wurtzite manganese monoselenide
functional: r2SCAN meta-GGA
⟨μ_spin(Mn)⟩ including induced moments: 4.82 μ_B

Cs4Au2BiAs (Amm2)
functional: r2SCAN+SOC
r2SCAN-calculated gap including spin-orbit effects: 1.08 eV

Ba(C2H2O4)(C2O4)·2H2O (C2/c)
functional: r2SCAN+rVV10
per-atom electron population of the occupied Ba(5p) states: 6.0
occupied Ba 5p band centre relative to the VBM: -9.96 eV
per-atom electron population of the occupied H(1s) states: 0.4
occupied H 1s band centre relative to the VBM: -6.87 eV
per-atom electron population of the occupied C(2p) states: 1.8
occupied C 2p band centre relative to the VBM: -6.20 eV

Zr3NiRhCuAl3 (P-6)
functional: r2SCAN meta-GGA
Cu quadrupolar coupling constant CQ (absolute value): 9.52 MHz
maximum copper nuclear quadrupole resonance (NQR) frequency: 4.76 MHz
principal EFG component Vzz at the Al site: -0.81 ×10²¹ V/m²
aluminum electric field gradient (EFG) asymmetry parameter: 0.80
Al quadrupolar coupling constant CQ (absolute value): 2.88 MHz
maximum aluminum nuclear quadrupole resonance (NQR) frequency: 0.787 MHz

Cs2BaCeF8 (I-4m2)
functional: r2SCAN meta-GGA
cell volume per atom: 20.2 Å³/atom

AcCmZr2O7 (Imma)
functional: r2SCAN meta-GGA
a-axis hole effective mass: 6.5 mₑ
hole effective mass along the c axis: 7.0 mₑ
effective hole mass parallel to b: 14 mₑ

AuIn5Te8 (C2)
functional: r2SCAN+rVV10
elastic shear modulus: 15.0 GPa
elastic modulus (E): 38.5 GPa
Poisson ratio: 0.28
crystallographic density Dx: 6.13 g/cm3
bulk modulus under hydrostatic loading: 29.9 GPa
universal anisotropy factor AU: 0.93

BaRh2F12 (P-1)
functional: r2SCAN+rVV10
E_form: -2.17 eV/atom

Y6Sb3AsS2 (C2/m)
functional: r2SCAN+rVV10
elastic stiffness C11: 136 GPa
elastic stiffness C12: 38.4 GPa
elastic stiffness C13: 55.2 GPa
elastic stiffness C22: 136 GPa
elastic stiffness C23: 55.3 GPa
elastic stiffness C33: 125 GPa

RhPt2Ag (R-3m)
functional: r2SCAN meta-GGA
average imaginary part of the interband relative permittivity (800–2500 nm): 69

4H-barium manganese trioxide
functional: r2SCAN+SOC
MAE density: -0.17 MJ/m³
E_MCA: -0.066 meV per magnetic atom

La9Ru4In5 (I4/mmm)
functional: r2SCAN meta-GGA
E_form: -0.53 eV/atom

ZnNiO2 (R-3m)
functional: GW (G0W0@r2SCAN)
calculated Eg (direct): 2.95 eV
calculated Eg^SOC: 2.95 eV
spectral weight of the quasiparticle peak at the VBM: 0.73
quasiparticle residue at the bottom of the conduction band: 0.81

Ca2PbCl6 (P-31m)
functional: r2SCAN+rVV10
principal EFG component Vzz at the Cl site: 5.70 ×10²¹ V/m²
chlorine electric field gradient (EFG) asymmetry parameter: 0.86
Cl quadrupolar coupling constant CQ (absolute value): 11.3 MHz
maximum chlorine nuclear quadrupole resonance (NQR) frequency: 6.29 MHz

Ba6Ag16N (Im-3m)
functional: r2SCAN meta-GGA
interband contribution to ε2 at 0.5 eV: 100
interband contribution to ε2 at 0.75 eV: 67
interband contribution to ε2 at 1 eV: 35
interband contribution to ε2 at 1.25 eV: 21
interband contribution to ε2 at 1.5 eV: 14
interband contribution to ε2 at 2 eV: 9.8

Li2Pd(IO3)6 (P3)
functional: r2SCAN meta-GGA
average QTAIM atomic volume of Li: 3.2 Å3
average QTAIM atomic volume of Pd: 10.8 Å3
average QTAIM atomic volume of I: 16.3 Å3
average QTAIM atomic volume of O: 15.4 Å3